Ce3Zr9C8N4 in Pmm2
functional: r2SCAN
remark: the magnetic order is undecided
magnetic moment: 0.00 μB per atom

TbYSb2 in P-3m1, no. 164
functional: r2SCAN+rVV10
remark: 4f moments left out
magnetic moment: 0.00 μB per atom

CdScO2 in R-3m, no. 166
functional: r2SCAN
magnetic moment: 0.00 μB per atom

Sc4HC2SbO in P63mc, no. 186
functional: r2SCAN
remark: the magnetic order is undecided
magnetic moment: 0.01 μB per atom